Calculated properties

cubic Co (cobalt) in Fm-3m, adsorbed F* on the (111) facet, unreconstructed, with the B step (close-packed, with a triangular microfacet), on the vicinal (332) surface with terraces 11.3 Å wide, one F per 7.3 Å of step, with F in the terrace's middle, in an hcp hollow, bonded to 3 Co of the terrace by r2SCAN+rVV10 on rescaled PBEsol geometries => local magnetic moment on F 0.1 μ_B